- Al2O3(0001) (α phase, clean surface), ordered monolayer of the phosphonic acid C11H25O4P (R-PO(OH)2 → RPO3H* + H*, R = 11-hydroxyundecyl, H* on a surface anion), 3.41 molecules per nm², 2 per cell: BEEF-vdW on rev-vdW-DF2 geometries (remark: not checked against measurements; protons moved, so the layer isn't quite the equation's product; includes a rearrangement of the surface) grafting energy per molecule from the vapour onto the ungrafted surface (favourable when negative) -4.06 eV